When tetragonal Fe4Pt5Ni (P4/mmm) is calculated with HISS, the density of states within about 0.2 eV of the Fermi energy is 0.325 states/eV per atom and the spin polarization near the Fermi level is -38.54 %.

When the (10-10) surface of Ti2Ni3Cu3 (R32) (7.8 Å film) is calculated with HISS, the density of states within about 0.2 eV of the Fermi energy is 0.386 states/eV per atom.

We ran r2SCAN+rVV10 on Nb5CrMn4 (P4/mmm) and found that its density of states within about 0.2 eV of the Fermi energy is 0.413 states/eV per atom, its spin polarization near the Fermi level is -31.84 % and its maximum spin magnetic moment on a single atom is 1.086 μ_B.

When the (110) surface of Y2SbTe (P4/mmm) (12.2 Å film) is calculated with HISS+SOC (remark: doubtful), the density of states within about 0.2 eV of the Fermi energy is 0.274 states/eV per atom.

We ran r2SCAN+SOC on orthorhombic ZrWGe(001) (Pnma) (12.4 Å film) and found that its density of states within about 0.2 eV of the Fermi energy is 0.530 states/eV per atom.

When the (110) surface of MoRu3Al2 (P4/mmm) (4.2 Å film) is calculated with GGA-PBEsol, the density of states within about 0.2 eV of the Fermi energy is 1.240 states/eV per atom.

When tetragonal Sc3GeN(100) (P4/mbm) (6.1 Å film) is calculated with HSE06, the density of states within about 0.2 eV of the Fermi energy is 0.573 states/eV per atom.

We ran HISS on tetragonal Rh5CuAl4 (P4/mmm) and found that its density of states within about 0.2 eV of the Fermi energy is 0.181 states/eV per atom.